First-principles data

[r2SCAN meta-GGA] Sn2Ru2SrB (#123): unscreened plasma energy of free electrons = 3.13 eV, least unscreened plasma energy over polarisations = 2.92 eV, lowest plasmon = 12.73 eV, sunlight absorbed by an opaque piece = 54 %, daylight through a 10 nm film = 32 %, width of hyperbolic range = 0.00 eV
[r2SCAN+rVV10] Bi2Sc4SbTe (#10): unscreened plasma energy of free electrons = 3.36 eV, lowest plasmon = 15.77 eV, sunlight absorbed by an opaque piece = 58 %, daylight through a 10 nm film = 31 %, width of hyperbolic range = 0.00 eV, mean interband ε2 from 800 to 2500 nm = 9.8